Computed values

Compound & Space group & Method & Remark & ΔE_mix vs. Immm Ta₃B₄ and Immm Nb₃B₄ [meV per atom] \\
\hline
triclinic Ta₂NbB₄ (tantalum niobium boride) & P1, no. 1 & PET-MAD-S 1.6 (machine-learned potential) & - & -2.017 \\
triclinic ordered Ta₁.₅Nb₁.₅B₄ & P1̄, no. 2 & HSE03+SOC & doubtful: it includes the strain energy of another functional's geometry & -2.348 \\
monoclinic ordered Ta₀.₅Nb₂.₅B₄ & C2, no. 5 & HSE03+SOC & doubtful: it includes the strain energy of another functional's geometry & -4.026 \\